crystal & symmetry & case & method & ε(0) \\
\hline
Rb$_2$HfCl$_6$ & P-3m1, no. 164 & keeping the Rb$_2$TiCl$_6$ lattice & DFT (PBEsol) & 8.2 \\
CsNa$_2$F$_3$ & Immm, no. 71 & - & r2SCAN+D3(BJ)-ATM & 6.2 \\